First-principles data

an O vacancy holding one H in amorphous In-Ga-Zn oxide (In:Ga:Zn = 1:1:2), charge 0, with H bonded to Zn at 1.69 Å, Zn at 1.75 Å, and 2.57 Å from the nearest O
functional: DFT (r2SCAN)
remark: a learned potential made the glass
Bader charge of H: -0.41 e

an O vacancy holding one H in amorphous Ga-Zn oxide (Ga:Zn = 1:2), charge 0, with H bonded to Ga at 1.70 Å, Zn at 1.74 Å, and 2.56 Å from the nearest O
functional: DFT (r2SCAN)
remark: a learned potential made the glass
Bader charge of H: -0.45 e

hafnium metal (Hf) (P6$_{3}$/mmc, No. 194), hydrogen in an interstitial position, lowest-energy site, H coordinated by 4 Hf
functional: DFT (r2SCAN)
Bader charge of H: -0.91 e
Bader volume of H: 6.2 Å³

H_O in low-density a-InGaZnO$_{4}$ (5.53 g/cm³), defect charge 0, H bridging Zn and In at 1.64 and 2.01 Å respectively, H to nearest O 2.74 Å
functional: DFT (r2SCAN)
remark: a learned potential made the glass
Bader charge of H: -0.35 e

zirconium (Zr) (P6$_{3}$/mmc, No. 194), interstitial hydrogen (H$_{\mathrm{i}}$) diffusion, at the highest-energy saddle point for 3D diffusion, H coordinated by 3 Zr
functional: DFT (r2SCAN)
Bader charge of H: -0.84 e
Bader volume of H: 6.7 Å³

carborundum (SiC) (F$\bar{4}$3m, No. 216), interstitial H at the coherent twin boundary on (111), twinned by rotation, not reflection, net charge +1
functional: DFT (r2SCAN)
Bader charge of H (on the lowest site in the fault): 0.09 e
distance from H to its nearest atom (on the lowest site in the fault): 1.109 Å
Bader charge of H (far from the fault): 0.05 e
distance from H to its nearest atom (far from the fault): 1.111 Å

Rh (Fm-3m), interstitial H at the intrinsic stacking fault on (111)
functional: DFT (r2SCAN)
Bader charge of H (on the lowest site in the fault): -0.13 e
distance from H to its nearest atom (on the lowest site in the fault): 1.945 Å
Bader charge of H (far from the fault): -0.10 e
distance from H to its nearest atom (far from the fault): 1.939 Å
relaxation volume (far from the fault): 2.5 Å³

Cu (Fm-3m), H trapped at a vacancy, H next to 5 Cu
functional: DFT (r2SCAN)
Bader charge of H: -0.27 e
Bader volume of H: 4.0 Å³